MgCdTe2 in Pm was studied in r2SCAN and r2SCAN+rVV10, where its ε_inf equals 5.92, its ionic dielectric constant equals 2.33, its refractive index equals 2.43, its optical birefringence equals 0.146, its sub-gap reflectivity R equals 0.174 and its electronic polarizability αe equals 20.3 Å³ per formula unit.

Within r2SCAN and r2SCAN+rVV10, Sr2SiSe2S2 in P21/m is found to have an ε_inf of 4.84, an ionic dielectric constant of 10.8, a refractive index of 2.20, an optical birefringence of 0.033, a sub-gap reflectivity R of 0.141 and an electronic polarizability αe of 24.0 Å³ per formula unit.

Within DFT (r2SCAN), BaTeF6 in Fdd2 is found to have an ε_inf of 2.44, an ionic dielectric constant of 5.42, a refractive index of 1.56, an optical birefringence of 0.024, a sub-gap reflectivity R of 0.048 and an electronic polarizability αe of 9.99 Å³ per formula unit.

tantalum oxide phosphate (TaO(PO4)) in P4/n was studied in hybrid DFT (HSE06), where its ε_inf equals 3.53, its refractive index equals 1.88, its optical birefringence equals 0.058, its sub-gap reflectivity R equals 0.093 and its electronic polarizability αe equals 9.07 Å³ per formula unit.

Ba3Si4P6 in P21/m was studied in hybrid DFT (HSE06), where its ε_inf equals 8.19, its refractive index equals 2.86, its optical birefringence equals 0.182, its sub-gap reflectivity R equals 0.232 and its electronic polarizability αe equals 53.3 Å³ per formula unit.

Within r2SCAN and r2SCAN+rVV10, InSe2 in C2/m is found to have an ε_inf of 9.26, an ionic dielectric constant of 4.97, a refractive index of 3.04, an optical birefringence of 0.227, a sub-gap reflectivity R of 0.255 and an electronic polarizability αe of 13.7 Å³ per formula unit.

PdRuF6 in R-3 was studied in r2SCAN and HSE06, where its ε_inf equals 3.30, its ionic dielectric constant equals 2.35, its refractive index equals 1.82, its optical birefringence equals 0.074, its sub-gap reflectivity R equals 0.084 and its electronic polarizability αe equals 10.9 Å³ per formula unit.

MnCrSb2O8 in Cmmm was studied in r2SCAN+U and HSE06, where its ε_inf equals 4.42, its ionic dielectric constant equals 6.22, its refractive index equals 2.10, its optical birefringence equals 0.257, its sub-gap reflectivity R equals 0.126 and its electronic polarizability αe equals 16.8 Å³ per formula unit.